First-principles data

With r²SCAN, we obtain for the B2 C2 Mo3 Ta1(001) surface (Amm2, No. 38) (outermost layer C, subsurface Mo and, on the other side, outermost layer C, subsurface Ta) an average surface energy of 2.09 J m-2 and a half the trace of the mean surface stress tensor (tensile positive) of 5.4 N/m.